DFT results

DFT (LDA) predicts that a freestanding sheet of SnGeS₂ has a VBM depth below vacuum of 5.10 eV.
Measurements on unstrained TiO2 (brookite, Pbca) find a band gap of 3.0 eV. DFT-HSE06 gives brookite titanium dioxide (+1.8% shear deformation between [010] and [001]) a computed smallest valence-to-conduction band gap at the same k-point of 3.802 eV.